Calculated properties

crystal & space group & case & expt. & functional & remark & formation energy [eV/atom] \\
\hline
C10H5ClO3 & P-1 & - & - & BEEF-vdW & doubtful: it includes the strain energy of another functional's geometry & -0.28 \\
Mg$_{3}$Pb$_{3}$Cu$_{4}$In$_{4}$ & #8 & Cm order with 38% unlike pairs & - & PET-OMAD-S (machine-learned potential) & - & 0.06 \\
LiPd$_{2}$Sb & #225 & - & - & PBEsol & - & -0.62 \\
Cu2GeTe3 & Cc & - & Cu2GeTe3 (phase not stated): formation enthalpy = -92 kJ/mol (298 K, EMF) & PBEsol & - & -0.06 \\
NaLiPb$_{2}$S$_{3}$ & #8 & - & - & PET-MAD-S 1.6 (machine-learned potential) & - & -0.98 \\
Be$_{4}$CdTe$_{5}$ & #119 & - & - & HSE06 & doubtful: it includes the strain energy of another functional's geometry & -0.47 \\
ordered Mg$_{0.25}$Hg$_{0.25}$Zn$_{0.25}$Cd$_{0.25}$S & #8 & - & - & PET-OMAD-S (machine-learned potential) & - & -0.76 \\
ordered TiTa$_{0.5}$Nb$_{0.5}$Co$_{6}$ & #123 & - & - & r2SCAN & - & -0.07 \\